Computed values

[HSEsol] PtS2 [P-3m1], sheet, 1 layer: calculated smallest direct gap = 2.798 eV
[SevenNet-l3i5 (machine-learned potential)] GeSiN2O [P2_1], (100) face, d_slab = 19.2 Å: surface energy γ = 1.66 J m-2
[DFT-r2SCAN] InGaZnO4 [R3m], Cd substituting for Zn, 1 in 7: calculated max. energy gap near E_F = 1.673 eV, calculated HOMO-LUMO gap = 1.673 eV; vs expt.: undoped InGaZnO4 (phase not stated): band gap = 3.4 eV
[DFT-PBE] rock-salt PbSe [Fm-3m], neutral Pb-site vacancy (V_Pb), 32-atom host supercell: mean outward relaxation of the nearest neighbours around the defect = 0.048 angstrom, maximum host-atom displacement Δr_max = 0.071 angstrom